{"formula": "polar orthorhombic (Pca21) HfO2 with Nd on 6.25% of the cation sites and compensating vacancies on 1.56% of the O sites", "case": "(111) film at 0% biaxial strain, one quasi-random Hf30Nd2O63 cell", "xc": "LDA", "remark": "not checked against measurements", "mean static permittivity (at fixed strain)": 21.7, "static permittivity normal to the film (at fixed strain)": 21.7, "mean optical permittivity": 5.12, "static permittivity along the long axis a (at fixed strain)": 19.3, "static permittivity along b (at fixed strain)": 23.5, "static permittivity along the polar axis c (at fixed strain)": 22.4}
{"formula": "monoclinic (P21/c) Hf0.5Zr0.5O2 with Y on 6.25% of the cation sites and compensating vacancies on 1.56% of the O sites", "case": "clamped to the polar phase's (111) plane at 0% biaxial strain, in its own lowest orientation, one quasi-random Hf15Zr15Y2O63 cell", "xc": "PBEsol", "remark": "not checked against measurements; the monoclinic phase is strongly distorted", "mean static permittivity (at fixed strain)": 25.4, "static permittivity normal to the film (at fixed strain, with its long axis at about 55° to the film's normal, its twofold axis at about 55° to the film's normal and the normal within its acute angle)": 23.8, "mean optical permittivity": 5.05, "lowest principal static permittivity (at fixed strain)": 18.0, "middle principal static permittivity (at fixed strain)": 24.1, "highest principal static permittivity (at fixed strain)": 34.0}
{"formula": "Ge-doped m-Hf0.5Zr0.5O2 (P21/c), 3.12 cat% Ge", "case": "0 GPa, Zr16Hf15GeO64 quasirandom supercell, single configuration", "xc": "HSE06", "mean static permittivity (at fixed strain)": 18.3, "lowest principal static permittivity (at fixed strain)": 15.6, "middle principal static permittivity (at fixed strain)": 18.7, "highest principal static permittivity (at fixed strain)": 20.6}
{"formula": "t-ZrO2 (P42/nmc)", "case": "in-plane lattice fixed to the polar phase's (011) plane at 0% biaxial strain, most stable orientation of this phase", "xc": "PBEsol", "remark": "the same calculation in r2SCAN+rVV10 missed its lab check", "mean static permittivity (at fixed strain)": 57.9, "static permittivity normal to the film (at fixed strain, with its fourfold axis in the film's plane)": 78.5, "lowest principal static permittivity (at fixed strain)": 19.0, "middle principal static permittivity (at fixed strain)": 76.3, "highest principal static permittivity (at fixed strain)": 78.5}
{"formula": "SrTiO3 crystallized in a perovskite lattice", "case": "sp. gr. R3c, zero-stress lattice held fixed, one domain at 0 K, pseudocubic a, b, c from shortest to longest", "xc": "PBEsol", "remark": "the same calculation in r2SCAN+rVV10 missed its lab check; a very soft mode makes the permittivity uncertain along one axis; functionals disagree on whether it's polar; the soft mode is very sensitive to the pseudopotentials; the cell is polar, so this may be a frozen ferroelectric's response; its symmetry isn't settled; omits the quantum motion that keeps real SrTiO3 non-polar", "mean static permittivity": 321, "static permittivity along a": 317, "static permittivity along b": 317, "static permittivity along c": 329}
{"formula": "aluminum-doped HfO2, monoclinic P21/c polymorph, 12.5% cation-site substitution, 3.12% of O sites vacant as compensation", "case": "polar-phase (111) in-plane lattice, ε∥ = 0%, this phase in its lowest-energy epitaxial orientation, single quasirandom Hf28Al4O62 supercell", "xc": "r2SCAN+rVV10", "remark": "not checked against measurements", "mean static permittivity (at fixed strain)": 21.0, "static permittivity normal to the film (at fixed strain, with its long axis at about 55° to the film's normal, its twofold axis at about 55° to the film's normal and the normal within its acute angle)": 17.6, "mean optical permittivity": 4.35, "lowest principal static permittivity (at fixed strain)": 14.8, "middle principal static permittivity (at fixed strain)": 19.3, "highest principal static permittivity (at fixed strain)": 28.9}
{"formula": "monoclinic (P21/c) ZrO2 with Gd on 3.12% of the cation sites, Ga on 3.12% of the cation sites and compensating vacancies on 1.56% of the O sites", "case": "stress-free, one quasi-random Zr30GdGaO63 cell", "xc": "HSE06", "mean static permittivity (at fixed strain)": 19.3, "lowest principal static permittivity (at fixed strain)": 17.0, "middle principal static permittivity (at fixed strain)": 19.8, "highest principal static permittivity (at fixed strain)": 21.1}
{"formula": "a (001) superlattice of rutile TiO2 and ZrO2", "case": "1 and 3 cation planes in turn, stress-free, space group Cmmm, the ideal rutile cell's axes a ≤ b, single domain at 0 K and fixed strain", "xc": "r2SCAN+rVV10 with PBEsol's Born charges and ε∞", "remark": "this method missed its lab check; undoped rutile TiO2 comes out much too soft", "mean static permittivity": 67.0, "static permittivity normal to the layers": 78.6, "static permittivity along a": 61.2, "static permittivity along b": 61.2, "static permittivity along c": 78.6}
{"formula": "Al,Ga-codoped m-Hf0.5Zr0.5O2 (P21/c), 6.25% Al and 6.25% Ga per cation site, compensating V_O on 3.12% of O sites", "case": "0 GPa, Hf14Zr14Al2Ga2O62 quasirandom supercell, single configuration", "xc": "r²SCAN", "mean static permittivity (at fixed strain)": 18.2, "lowest principal static permittivity (at fixed strain)": 16.0, "middle principal static permittivity (at fixed strain)": 18.6, "highest principal static permittivity (at fixed strain)": 20.1}
{"formula": "polar o-ZrO2 with 6.25% of the cations replaced by Sc and 1.56% of the O sites left vacant as compensation", "case": "(001)-oriented film at +1% biaxial strain, single Zr30Sc2O63 special quasirandom structure", "xc": "r2SCAN+rVV10", "remark": "not checked against measurements", "mean static permittivity (at fixed strain)": 25.8, "static permittivity normal to the film (at fixed strain)": 28.0, "mean optical permittivity": 5.00, "static permittivity along the long axis a (at fixed strain)": 21.7, "static permittivity along b (at fixed strain)": 27.8, "static permittivity along the polar axis c (at fixed strain)": 28.0}
{"formula": "TiO2:Ga (rutile, 2 Ga_Ti + 1 V_O in 8 f.u.)", "case": "coherent (101) epitaxy on SnO2, most stable of the configurations tested, P1, ideal rutile setting, single-domain state at 0 K, strain held fixed", "xc": "r2SCAN+rVV10 with PBEsol's Born charges and ε∞", "remark": "this method missed its lab check; for one orientation of the dopants; the cell is polar, so this may be a frozen ferroelectric's response; undoped rutile TiO2 comes out much too soft", "mean static permittivity": 78.5, "static permittivity normal to the film": 56.9, "static permittivity along a": 87.1, "static permittivity along b": 86.4, "static permittivity along c": 62.1}
{"formula": "monoclinic Hf0.5Zr0.5O2 (P21/c)", "case": "polar-phase (101) in-plane lattice, ε∥ = +2%, this phase in its lowest-energy epitaxial orientation, single quasirandom Hf16Zr16O64 supercell", "xc": "r²SCAN", "remark": "not checked against measurements", "mean static permittivity (at fixed strain)": 19.1, "static permittivity normal to the film (at fixed strain, with its long axis at about 45° to the film's normal, its twofold axis in the film's plane and the normal within its obtuse angle)": 21.1, "mean optical permittivity": 4.84, "lowest principal static permittivity (at fixed strain)": 16.5, "middle principal static permittivity (at fixed strain)": 19.1, "highest principal static permittivity (at fixed strain)": 21.8}
{"formula": "tetragonal (P42/nmc) Hf0.5Zr0.5O2 with Y on 6.25% of the cation sites and F on 3.12% of the anion sites", "case": "stress-free, one quasi-random Hf15Zr15Y2O62F2 cell", "xc": "LDA", "remark": "the same calculation in r2SCAN+rVV10 missed its lab check", "mean static permittivity (at fixed strain)": 41.7, "lowest principal static permittivity (at fixed strain)": 20.9, "middle principal static permittivity (at fixed strain)": 49.3, "highest principal static permittivity (at fixed strain)": 54.8}
{"formula": "baddeleyite-type (P21/c) HfO2 with Sn substituting 6.25% of the cations and uncompensated vacancies on 3.12% of the O sites", "case": "0 GPa, Hf30Sn2O62 quasirandom supercell, single configuration", "xc": "LDA", "remark": "not checked against measurements", "mean static permittivity (at fixed strain)": 18.6, "mean optical permittivity": 5.22, "lowest principal static permittivity (at fixed strain)": 15.6, "middle principal static permittivity (at fixed strain)": 19.4, "highest principal static permittivity (at fixed strain)": 20.8}
{"formula": "Sn-doped m-HfO2 (P21/c), 3.12 cat% Sn", "case": "0 GPa, Hf31SnO64 quasirandom supercell, single configuration", "xc": "r2SCAN+rVV10", "mean static permittivity (at fixed strain)": 17.2, "lowest principal static permittivity (at fixed strain)": 14.2, "middle principal static permittivity (at fixed strain)": 17.9, "highest principal static permittivity (at fixed strain)": 19.6}
{"formula": "polar o-HfO2 with 3.12% of the cations replaced by Sr and 1.56% of the O sites left vacant as compensation", "case": "(001)-oriented film at +1% biaxial strain, single Hf31SrO63 special quasirandom structure", "xc": "r²SCAN", "remark": "not checked against measurements", "mean static permittivity (at fixed strain)": 23.1, "static permittivity normal to the film (at fixed strain)": 23.9, "mean optical permittivity": 4.65, "static permittivity along the long axis a (at fixed strain)": 20.3, "static permittivity along b (at fixed strain)": 25.0, "static permittivity along the polar axis c (at fixed strain)": 23.9}
{"formula": "Be/F co-substituted rutile TiO2 (1 Ti-site Be and 2 O-site F per 16 f.u.)", "case": "lowest in energy of the configurations sampled, zero-stress P1 structure, undistorted rutile axes a ≤ b, monodomain at 0 K with strain held fixed", "xc": "LDA", "remark": "the same calculation in r2SCAN+rVV10 missed its lab check; the rutile cell is partly reconstructed; the rutile cell can't hold a distortion that may lower it; undoped rutile TiO2 comes out much too soft", "mean static permittivity": 110, "static permittivity along a": 86.4, "static permittivity along b": 107, "static permittivity along c": 136}
{"formula": "tetragonal (P42/nmc) ZrO2 with S on 6.25% of the anion sites", "case": "Zr32O60S4 supercell, zero stress", "xc": "r²SCAN", "remark": "the same calculation in r2SCAN+rVV10 missed its lab check; the tetragonal cell is distorted, and is tetragonal only on average", "mean static permittivity (at fixed strain)": 34.7, "lowest principal static permittivity (at fixed strain)": 20.9, "middle principal static permittivity (at fixed strain)": 37.4, "highest principal static permittivity (at fixed strain)": 45.9}
{"formula": "HfO2 in the tetragonal P42/nmc structure with Al replacing 18.8% of the cations, charge-balanced by vacancies on 4.69% of the O sites", "case": "0 GPa, Hf26Al6O61 quasirandom supercell, single configuration", "xc": "PBEsol", "remark": "the same calculation in r2SCAN+rVV10 missed its lab check; the tetragonal cell is distorted, and is tetragonal only on average", "mean static permittivity (at fixed strain)": 24.6, "lowest principal static permittivity (at fixed strain)": 19.1, "middle principal static permittivity (at fixed strain)": 24.8, "highest principal static permittivity (at fixed strain)": 30.0}
{"formula": "Ce-doped m-ZrO2 (P21/c), 6.25 cat% Ce", "case": "polar-phase (111) in-plane lattice, ε∥ = +2%, this phase in its lowest-energy epitaxial orientation, single quasirandom Zr30Ce2O64 supercell", "xc": "PBEsol", "remark": "not checked against measurements", "mean static permittivity (at fixed strain)": 23.3, "static permittivity normal to the film (at fixed strain, with its long axis at about 55° to the film's normal, its twofold axis at about 55° to the film's normal and the normal within its obtuse angle)": 23.9, "mean optical permittivity": 5.64, "lowest principal static permittivity (at fixed strain)": 19.8, "middle principal static permittivity (at fixed strain)": 24.4, "highest principal static permittivity (at fixed strain)": 25.6}
{"formula": "gadolinium-doped HfO2, monoclinic P21/c polymorph, 6.25% cation-site substitution, 1.56% of O sites vacant as compensation", "case": "polar-phase (111) in-plane lattice, ε∥ = -1%, this phase in its lowest-energy epitaxial orientation, single quasirandom Hf30Gd2O63 supercell", "xc": "r2SCAN+rVV10", "remark": "not checked against measurements; the monoclinic phase is strongly distorted", "mean static permittivity (at fixed strain)": 23.1, "static permittivity normal to the film (at fixed strain, with its long axis at about 55° to the film's normal, its twofold axis at about 55° to the film's normal and the normal within its acute angle)": 22.5, "mean optical permittivity": 4.54, "lowest principal static permittivity (at fixed strain)": 16.6, "middle principal static permittivity (at fixed strain)": 22.0, "highest principal static permittivity (at fixed strain)": 30.6}
{"formula": "polar orthorhombic (Pca21) HfO2", "case": "stress-free", "xc": "r2SCAN+rVV10", "mean static permittivity (at fixed strain)": 20.9, "static permittivity along the long axis a (at fixed strain)": 18.7, "static permittivity along b (at fixed strain)": 22.8, "static permittivity along the polar axis c (at fixed strain)": 21.3}
{"formula": "tetragonal (P42/nmc) Hf0.5Zr0.5O2 with Ga on 6.25% of the cation sites and compensating vacancies on 1.56% of the O sites", "case": "stress-free, one quasi-random Hf15Zr15Ga2O63 cell", "xc": "PBEsol", "remark": "the same calculation in r2SCAN+rVV10 missed its lab check; linear only in small fields", "mean static permittivity (at fixed strain)": 54.4, "lowest principal static permittivity (at fixed strain)": 20.0, "middle principal static permittivity (at fixed strain)": 62.5, "highest principal static permittivity (at fixed strain)": 80.7}
{"formula": "rutile TiO2 with 3 Ga substituting for Ti and 1 Ga interstitial per 16 formula units", "case": "lowest in energy of the configurations sampled, zero-stress P1 structure, undistorted rutile axes a ≤ b, monodomain at 0 K with strain held fixed", "xc": "PBEsol", "remark": "the same calculation in r2SCAN+rVV10 missed its lab check; the rutile cell can't hold a distortion that may lower it; undoped rutile TiO2 comes out much too soft", "mean static permittivity": 48.5, "static permittivity along a": 49.6, "static permittivity along b": 40.6, "static permittivity along c": 55.2}
{"formula": "Hf0.5Zr0.5O2 in the tetragonal P42/nmc structure with Ga replacing 6.25% of the cations, charge-balanced by vacancies on 1.56% of the O sites", "case": "polar-phase (111) in-plane lattice, ε∥ = +1%, this phase in its lowest-energy epitaxial orientation, single quasirandom Hf15Zr15Ga2O63 supercell", "xc": "r2SCAN+rVV10", "remark": "this method missed its lab check; the tetragonal cell is distorted, and is tetragonal only on average", "mean static permittivity (at fixed strain)": 35.7, "static permittivity normal to the film (at fixed strain, with its fourfold axis at about 55° to the film's normal)": 33.0, "lowest principal static permittivity (at fixed strain)": 19.3, "middle principal static permittivity (at fixed strain)": 41.2, "highest principal static permittivity (at fixed strain)": 46.8}
{"formula": "cobalt-doped HfO2, monoclinic P21/c polymorph, 3.12% cation-site substitution, 1.56% of O sites vacant as compensation", "case": "0 GPa, Hf31CoO63 quasirandom supercell, single configuration", "xc": "PBEsol", "mean static permittivity (at fixed strain)": 18.0, "lowest principal static permittivity (at fixed strain)": 15.0, "middle principal static permittivity (at fixed strain)": 18.8, "highest principal static permittivity (at fixed strain)": 20.3}
{"formula": "rutile TiO2 with 1 Y for Ti and 1 P for Ti in 8 formula units", "case": "lowest arrangement found, stress-free, space group P1, the ideal rutile cell's axes a ≤ b, single domain at 0 K and fixed strain", "xc": "PBEsol", "remark": "the same calculation in r2SCAN+rVV10 missed its lab check; the cell is polar, so this may be a frozen ferroelectric's response; undoped rutile TiO2 comes out much too soft", "mean static permittivity": 46.9, "static permittivity along a": 45.8, "static permittivity along b": 52.0, "static permittivity along c": 42.8}
{"formula": "monoclinic (P21/c) ZrO2 with Ga on 12.5% of the cation sites and F on 6.25% of the anion sites", "case": "stress-free, one quasi-random Zr28Ga4O60F4 cell", "xc": "r²SCAN", "mean static permittivity (at fixed strain)": 19.2, "lowest principal static permittivity (at fixed strain)": 17.0, "middle principal static permittivity (at fixed strain)": 19.9, "highest principal static permittivity (at fixed strain)": 20.7}
{"formula": "Y/F co-substituted rutile TiO2 (2 Ti-site Y and 2 O-site F per 8 f.u.)", "case": "lowest in energy of the configurations sampled, zero-stress P1 structure, undistorted rutile axes a ≤ b, monodomain at 0 K with strain held fixed", "xc": "LDA", "remark": "the same calculation in r2SCAN+rVV10 missed its lab check; the rutile cell is partly reconstructed; undoped rutile TiO2 comes out much too soft", "mean static permittivity": 33.0, "static permittivity along a": 23.1, "static permittivity along b": 23.9, "static permittivity along c": 52.0}
{"formula": "polar orthorhombic (Pca21) ZrO2 with Gd on 6.25% of the cation sites and compensating vacancies on 1.56% of the O sites", "case": "(001) film at +1% biaxial strain, one quasi-random Zr30Gd2O63 cell", "xc": "LDA", "remark": "not checked against measurements", "mean static permittivity (at fixed strain)": 26.9, "static permittivity normal to the film (at fixed strain)": 30.7, "mean optical permittivity": 5.41, "static permittivity along the long axis a (at fixed strain)": 21.9, "static permittivity along b (at fixed strain)": 28.2, "static permittivity along the polar axis c (at fixed strain)": 30.7}
{"formula": "tetragonal (P42/nmc) HfO2 with Ti on 12.5% of the cation sites", "case": "clamped to the polar phase's (001) plane at -2% biaxial strain, in its own lowest orientation, one quasi-random Hf28Ti4O64 cell", "xc": "PBEsol", "remark": "the same calculation in r2SCAN+rVV10 missed its lab check; the tetragonal cell is distorted, and is tetragonal only on average", "mean static permittivity (at fixed strain)": 30.4, "static permittivity normal to the film (at fixed strain, with its fourfold axis along the film's normal)": 20.0, "lowest principal static permittivity (at fixed strain)": 19.8, "middle principal static permittivity (at fixed strain)": 33.7, "highest principal static permittivity (at fixed strain)": 37.8}
{"formula": "t-phase Hf0.5Zr0.5O2 (space group P42/nmc) with 3.12 cation% In and 3.12 cation% Ta", "case": "0 GPa, Hf15Zr15InTaO64 quasirandom supercell, single configuration", "xc": "PBEsol", "remark": "the same calculation in r2SCAN+rVV10 missed its lab check; the cell is held, and may deform if free", "mean static permittivity (at fixed strain)": 80.2, "lowest principal static permittivity (at fixed strain)": 18.9, "middle principal static permittivity (at fixed strain)": 105.1, "highest principal static permittivity (at fixed strain)": 116.6}